Within optB88-vdW, ReMoS2Se2 (space group P3m1, No. 156) is found to have a calculated band gap of 0.00 eV. When SiC (4H, P63mc) at ambient pressure is measured, the band gap is 3.26 eV (below 5 K). Within HSE06@PBE, 4H-silicon carbide (space group P63mc, No. 186) (under an applied pressure of 7.5 GPa) is found to have a calculated band gap of 3.19 eV. BiRuCe2O6 (space group P4/mmm, No. 123) was studied in GGA-PBEsol (remark: doubtful), where its calculated band gap equals 0.00 eV. lutetium oxychloride (space group P4/nmm, No. 129) was studied in HSE06@PBE, where its calculated band gap equals 6.40 eV.